DFT results

When the Mg–Si complex (Mg_Ga–Si_Ga) in hexagonal gallium mononitride (charge 0, C1 symmetry, local vibrational mode: the 2nd highest of 9, mainly a stretch of N-Si) is calculated with DFT-r2SCAN (remark: may lie within the host's longitudinal optical band), the ²⁸Si→³⁰Si isotope shift of the harmonic frequency for the defect's Si atom is -3.4 cm⁻¹ and the Δω_harm (¹⁴N → ¹⁵N at an N site 1.78 Å from the defect Si) is -14.0 cm⁻¹.

We ran DFT-r2SCAN on the Hf–H complex (Hf_La–H_i) in hexagonal lanthanum sesquioxide (P-3m1, trigonal) (charge +2, C1 symmetry, local vibrational mode: the 2nd highest of 3 found about its light atoms, a bend or wag of H across its bond to O) and found that its change in harmonic wavenumber upon deuteration at the defect's H site is -305.1 cm⁻¹ and its ν(H)/ν(D) (harmonic, H → D at the defect) is 1.391.